First-principles data

Calculations on Cl⁻ formation from gaseous WO2Cl2 by electron-induced ion-pair dissociation, leaving WO2Cl⁺ with r²SCAN-D4//ωB97X-D3(BJ) (remark: not checked against measurements) yield an Eth (thermochemical, 0 K) of 10.58 eV.